Simulation summary

| Compound | Symmetry | Case | Method | Isomer shift against Ir metal (Ir) [mm/s] |
|---|---|---|---|---|
| La2RhIr intermetallic | #11 | 193Ir Mössbauer effect | r²SCAN | 2.39 |